Calculated properties

r2SCAN with semicore states predicts that an In atom (bonded to 6 O at 2.10 to 2.42 Å) in a-InGaZnO (In:Ga:Zn = 5:1:3) (quenched structure 5, no defects) (remark: such values missed their lab check, which had only other elements; a learned potential made the glass) has an indium-115 quadrupolar coupling C_Q of -184 MHz. r2SCAN ΔSCF gives the zirconium–copper complex (Zr_Hf–Cuᵢ) in monoclinic HfO₂ (charge +3, atom: O with 1 Cu at 1.83 Å, 2 Hf at 2.18 to 2.20 Å and 1 Zr at 2.32 Å, 1.8 Å from the defect) (remark: such values missed their lab check) an O 1s initial-state CLS vs. the equivalent site in defect-free bulk of 1.98 eV. r2SCAN on HSE06 geometries gives a substitutional copper impurity at the germanium site in argutite (GeO₂) (charge -2, spin 1/2, about C2h symmetry, nucleus: O with 2 Ge at 1.80 to 1.81 Å and 1 Cu at 2.00 Å, 2.0 Å from the atom with the most spin, mean of 2 alike) a Voronoi atomic spin population ρ of 0.042 electrons. r2SCAN+rVV10 predicts that the band of the C-C stretch of CH bonded to two C and Ru (the lower in wavenumber of 2 such; 2 modes per cell) at the reacting site after the step RuCp2 → C10H9Ru* + H* (RuCp2 dissociates at a C-H bond of a ring) on Ir(111) covered by a quarter monolayer of fcc-hollow O in a (2×2) structure (supercell cross-section 1.0 nm²) (remark: such values missed their lab check in r2SCAN+rVV10; the product may have lower forms) has a minimum harmonic wavenumber among the band's modes of 1127 cm⁻¹ and a highest harmonic normal-mode frequency within the band of 1143 cm⁻¹.